rev-vdW-DF2 on r2SCAN+rVV10 geometries predicts that one Ne atom in hydrogenated amorphous silicon carbide (SiC:H) with 42% H (modelled as Si40C44H60) (at one cell's bottleneck, centred 1.37 Å from the nearest atom of the undisturbed glass, closest contact Ne to H 2.03 Å) (remark: not checked against measurements; the glass is a bond-switching model) has an energy barrier for permeation from the gas phase to the highest saddle point on the most favourable path through the glass of 0.50 eV and a diffusion activation energy ED (maximum along the most favourable pathway through the glass, measured from the most stable site) of 0.58 eV.